Computed values

ordered CsCl0.75Br0.25 (space group I4/mmm), (100) face, 3.5-Å-thick slab by DFT-PBEsol => surface energy 0.11 J/m2
ZrNb2MoN4 (space group P3m1), neutral N vacancy (next to 3 Mo and 3 Nb), 32-atom cell, from the pure elements by r2SCAN+SOC (remark: doubtful: it includes the strain energy of another functional's geometry) => defect formation energy 1.46 eV